{"formula": "K2Tc3Se6", "sg": "C2/c", "xc": "hybrid DFT (HSE06)", "theoretical E_gap [eV]": 1.6}
{"formula": "orthorhombic AlCa2Si3", "sg": "Imm2", "xc": "DFT (r2SCAN)", "volume per atom [Å³/atom]": 21}